DFT results

## Pt₂SrBa₂ [P4/mbm, no. 127]
r2SCAN results
wavelength (dip in reflectance): 610 nm
reflectance (dip in reflectance): 34 %